Computed values

When FeMo5Ge2 [P-4m2] is calculated with r2SCAN+rVV10, the magnetization M is 0.3 μ_B/atom.

When TiCr3N4 [Pm-3m] is calculated with AM05 (remark: not the ground state), the magnetization M is 0.9 μ_B/atom.